Q: What does r²SCAN give for BeAg2GeS4 in #82?
A: The enthalpy of formation is -0.53 eV atom⁻¹.

Task: estimate the r2SCAN+U result for Fe5Nb(PO4)6 in R3.
Answer: enthalpy of formation -2.31 eV atom⁻¹

Task: estimate the r²SCAN result for Pt12Si5 in #87.
Answer: enthalpy of formation -0.58 eV atom⁻¹

Q: What does r2SCAN+rVV10 give for Ag5Te4 in #87?
A: The enthalpy of formation is -0.01 eV atom⁻¹.

Task: estimate the r2SCAN+rVV10 result for SnTb5Te5 in #8.
Answer: enthalpy of formation -1.52 eV atom⁻¹

Q: What does r²SCAN give for Cs5Bi2 in R-3m?
A: The enthalpy of formation is -0.51 eV atom⁻¹.

Q: What does r²SCAN give for Ba2KAs in #164?
A: The enthalpy of formation is -0.82 eV atom⁻¹.

Task: estimate the r²SCAN result for CuTmO2 in #166.
Answer: enthalpy of formation -2.68 eV atom⁻¹